{"formula": "hexagonal lanthanum platinum arsenide (LaPtAs)", "sg": "#187", "xc": "PBEsol+SOC", "V/N [A^3/atom]": 21.8}
{"formula": "tetragonal LaAuIn5 intermetallic", "sg": "#123", "xc": "LDA", "V/N [A^3/atom]": 23.9}
{"formula": "tetragonal NbIrAl2 intermetallic", "sg": "#123", "xc": "r2SCAN-L", "V/N [A^3/atom]": 15.1}
{"formula": "cubic Zr2MoAu intermetallic", "sg": "#225", "xc": "HSE06", "V/N [A^3/atom]": 18.9}
{"formula": "trigonal strontium gold magnesium phosphide (Sr3Au2Mg2P4)", "sg": "#164", "xc": "OFR2", "V/N [A^3/atom]": 22.7}
{"formula": "trigonal TaNb4CN4", "sg": "#156", "xc": "PBEsol", "V/N [A^3/atom]": 10.8}
{"formula": "orthorhombic LaNb2Ir2 intermetallic", "sg": "#69", "xc": "OFR2", "V/N [A^3/atom]": 20.9}
{"formula": "In2Ga2S3Se", "sg": "R3m", "case": "+2% biaxial strain in the (0001) plane", "xc": "HSE06+D3(BJ)", "V/N [A^3/atom]": 24.5}